DFT results

erbium-doped TiO₂ anatase (2 Er in place of titanium and 1 vacant oxygen site in 12 formula units), lowest arrangement found, stress-free, space group P1, the ideal anatase cell's axes a ≤ b
functional: DFT-LDA
remark: the same calculation in r2SCAN+rVV10 missed its lab check
wavenumber of the soft transverse optical phonon polarised along a: 249 cm-1
soft-mode frequency (E ∥ b): 86 cm-1
c-axis soft-mode frequency: 370 cm-1
ratio of the soft-mode dielectric strength to the ionic permittivity along a: 0.08
fraction of the b-axis ionic permittivity due to the soft mode: 0.21
soft-mode share of the c-axis lattice permittivity: 0.12

perovskite (BaTiO₃)_8 containing 6 substitutional Hf at Ti positions, one quasi-random cell, stress-free, space group P4mm, pseudocubic axes a ≤ b ≤ c
functional: GGA-PBEsol
remark: the same calculation in r2SCAN+rVV10 missed its lab check; the cell is polar, so this may be a frozen ferroelectric's response; its symmetry isn't settled
wavenumber of the soft transverse optical phonon polarised along a: 82 cm-1
soft-mode frequency (E ∥ b): 82 cm-1
c-axis soft-mode frequency: 110 cm-1
ratio of the soft-mode dielectric strength to the ionic permittivity along a: 0.27
fraction of the b-axis ionic permittivity due to the soft mode: 0.27
soft-mode share of the c-axis lattice permittivity: 0.32

anatase TiO2 with 2 In for Ti and 2 F for O in 8 formula units, lowest arrangement found, stress-free, space group P-421m, the ideal anatase cell's axes a ≤ b
functional: GGA-PBEsol
remark: the same calculation in r2SCAN+rVV10 missed its lab check
wavenumber of the soft transverse optical phonon polarised along a: 150 cm-1
soft-mode frequency (E ∥ b): 150 cm-1
c-axis soft-mode frequency: 170 cm-1
ratio of the soft-mode dielectric strength to the ionic permittivity along a: 0.12
fraction of the b-axis ionic permittivity due to the soft mode: 0.12
soft-mode share of the c-axis lattice permittivity: 0.33

rutile TiO2, (111) film strained 25% of the way to the lattice of SnO2, space group C2, the ideal rutile cell's axes a ≤ b
functional: GGA-PBEsol
remark: the same calculation in r2SCAN+rVV10 missed its lab check; its symmetry isn't settled; r2SCAN+rVV10 missed a lab check of how strain shifts anatase's soft mode; undoped rutile TiO2 comes out much too soft
wavenumber of the soft transverse optical phonon polarised along a: 67 cm-1
soft-mode frequency (E ∥ b): 67 cm-1
c-axis soft-mode frequency: 67 cm-1
ratio of the soft-mode dielectric strength to the ionic permittivity along a: 0.26
fraction of the b-axis ionic permittivity due to the soft mode: 0.26
soft-mode share of the c-axis lattice permittivity: 0.69

perovskite SrSnO3, (111) film at -2% biaxial strain, space group P21/c, pseudocubic axes a ≤ b ≤ c
functional: DFT-LDA
remark: the same calculation in r2SCAN+rVV10 missed its lab check; r2SCAN+rVV10 missed a lab check of how strain shifts anatase's soft mode
wavenumber of the soft transverse optical phonon polarised along a: 152 cm-1
soft-mode frequency (E ∥ b): 234 cm-1
c-axis soft-mode frequency: 234 cm-1
ratio of the soft-mode dielectric strength to the ionic permittivity along a: 0.19
fraction of the b-axis ionic permittivity due to the soft mode: 0.16
soft-mode share of the c-axis lattice permittivity: 0.16

perovskite SrHfO3, (001) film at +3% biaxial strain, space group Pnma, pseudocubic axes a ≤ b
functional: r2SCAN+rVV10
remark: this method missed its lab check; r2SCAN+rVV10 missed a lab check of how strain shifts anatase's soft mode
wavenumber of the soft transverse optical phonon polarised along a: 88 cm-1
soft-mode frequency (E ∥ b): 88 cm-1
c-axis soft-mode frequency: 115 cm-1
ratio of the soft-mode dielectric strength to the ionic permittivity along a: 0.41
fraction of the b-axis ionic permittivity due to the soft mode: 0.41
soft-mode share of the c-axis lattice permittivity: 0.37

rutile TiO2 with 1 Si for Ti in 8 formula units, (001) film at +2% biaxial strain, space group C2, the ideal rutile cell's axes a ≤ b
functional: GGA-PBEsol
remark: the same calculation in r2SCAN+rVV10 missed its lab check; functionals disagree on how polar it is; the cell is polar, so this may be a frozen ferroelectric's response; r2SCAN+rVV10 missed a lab check of how strain shifts anatase's soft mode; undoped rutile TiO2 comes out much too soft
wavenumber of the soft transverse optical phonon polarised along a: 87 cm-1
soft-mode frequency (E ∥ b): 87 cm-1
c-axis soft-mode frequency: 119 cm-1
ratio of the soft-mode dielectric strength to the ionic permittivity along a: 0.13
fraction of the b-axis ionic permittivity due to the soft mode: 0.13
soft-mode share of the c-axis lattice permittivity: 0.22

defective SrTiO₃ in the perovskite structure with 1 O vacancy and 2 Ti-site Ga per 4 f.u., lowest arrangement found, stress-free, space group Amm2, pseudocubic axes a ≤ b ≤ c
functional: GGA-PBEsol
remark: the same calculation in r2SCAN+rVV10 missed its lab check; the cell is polar, so this may be a frozen ferroelectric's response; omits the quantum motion that keeps real SrTiO3 non-polar
wavenumber of the soft transverse optical phonon polarised along a: 70 cm-1
soft-mode frequency (E ∥ b): 83 cm-1
c-axis soft-mode frequency: 110 cm-1
ratio of the soft-mode dielectric strength to the ionic permittivity along a: 0.37
fraction of the b-axis ionic permittivity due to the soft mode: 0.61
soft-mode share of the c-axis lattice permittivity: 0.39